Simulation summary

## the reaction Me-amd* + HCOOH* → HMe-amd* + HCOO* on Co(0001), HMe-amd: N,N'-dimethylacetamidine, Me-amd: N,N'-dimethylacetamidinate
rev-vdW-DF2 results
oxygen-hydrogen distance in the activated complex (bond being broken): 1.16 Å
length of the forming N-H bond in the transition state: 1.38 Å
magnitude of the TS imaginary frequency with the slab atoms held fixed: 710 cm-1
total net Bader charge of the adsorbed species in the TS geometry: -0.63 e
ZPE difference between transition state and initial state: -0.08 eV

## H2O* → OH* + H* on Mo(321) already carrying 10.8 × 10¹⁴ F adatoms/cm², simulation cell of 1.11 nm² in the surface plane
rev-vdW-DF2 results
remark: the barrier may be too high, as the path starts above the reactants' lowest state; the layer rearranges into a higher form than its reference, and a lower one may exist
oxygen-hydrogen distance in the activated complex (bond being broken): 1.22 Å
magnitude of the TS imaginary frequency with the slab atoms held fixed: 1270 cm-1
total net Bader charge of the adsorbed species in the TS geometry: -0.31 e
ZPE difference between transition state and initial state: -0.18 eV

## H2O* + I* → HI* + OH* over the Mo/Si-terminated (110) face of tetragonal MoSi2
rev-vdW-DF2 results
oxygen-hydrogen distance in the activated complex (bond being broken): 1.68 Å
length of the forming H-I bond in the transition state: 1.71 Å
magnitude of the TS imaginary frequency with the slab atoms held fixed: 116 cm-1
total net Bader charge of the adsorbed species in the TS geometry: -0.70 e
ZPE difference between transition state and initial state: -0.13 eV

## reaction Hhfac* → hfac* + H* on Al/Cu-terminated θ-CuAl2(101), Hhfac: hexafluoroacetylacetone (enol), hfac: hexafluoroacetylacetonate
rev-vdW-DF2 results
remark: the surface itself rearranges
oxygen-hydrogen distance in the activated complex (bond being broken): 1.41 Å
magnitude of the TS imaginary frequency with the slab atoms held fixed: 1192 cm-1
total net Bader charge of the adsorbed species in the TS geometry: -2.23 e
ZPE difference between transition state and initial state: -0.19 eV